LaLuAl2O6 (Pmma, No. 51) (-2.4% biaxial strain in the (010) plane) was studied in DFT-PBE, where its longest Lu bond length in the first coordination shell equals 2.320 Å and its (010) out-of-plane strain equals 1.340 %.
LuAP (R3c, No. 161) (-0.8% biaxial strain in the (0001) plane) was studied in DFT-PBEsol (remark: doubtful), where its longest Lu bond length in the first coordination shell equals 2.383 Å.
LuVHg (Fmm2, No. 42) (-3% biaxial strain in the (010) plane) was studied in DFT-PBEsol, where its longest Lu bond length in the first coordination shell equals 3.491 Å and its (010) out-of-plane strain equals 1.478 %.